First-principles data

At the r2SCAN+rVV10 on r2SCAN geometries level, Mo interstitial in a-TiSi2O6 (net charge +2, Fermi energy at midgap, cell average over ground-state sites) (remark: not checked against measurements; a learned potential made the glass) shows a solution energy (against bulk Mo) of 0.80 eV and a solution energy (against a free Mo atom) of -5.19 eV. According to optB86b-vdW on r2SCAN geometries, Bi on Ta's site in TaSi2 [P6222] (rich limits set by the pure elements or spontaneous vacancies, ignoring other compounds) (remark: not checked against measurements) has a solution energy (Ta-rich, Bi from bulk Bi) of 6.34 eV and a solution energy (Si-rich, Bi from bulk Bi) of 4.98 eV. At the HSE06 on r2SCAN geometries level, Ni interstitial in a-MgSiO3 (net charge +2, Fermi energy at midgap, cell average over ground-state sites) (remark: not checked against measurements; a learned potential made the glass; the glass settled further in some cells) shows a solution energy (against a free Ni atom) of -2.85 eV. According to RPBE on r2SCAN geometries, Sb on Os's site in OsAl [Pm-3m] (rich limits set by the pure elements or spontaneous vacancies, ignoring other compounds) (remark: not checked against measurements) has a solution energy (Os-rich, Sb from bulk Sb) of 1.78 eV and a solution energy (Al-rich, Sb from bulk Sb) of 1.05 eV.